Sc$_{2}$VZn (P4/mmm), using the Sc$_{2}$NbZn cell parameters by DFT (PBEsol) (remark: doubtful) -> mean Fermi velocity ⟨v$_{F}$⟩ 2.219 10⁵ m/s
Ca$_{2}$PdIn (P4/mmm) by rev-vdW-DF2 (remark: doubtful) -> mean Fermi velocity ⟨v$_{F}$⟩ 6.832 10⁵ m/s
NbAu (Pmma) by HSE06 hybrid DFT (remark: doubtful) -> mean Fermi velocity ⟨v$_{F}$⟩ 5.219 10⁵ m/s
LaZrCo$_{2}$ (P4/mmm) by HSE06 hybrid DFT (remark: doubtful) -> mean Fermi velocity ⟨v$_{F}$⟩ 3.934 10⁵ m/s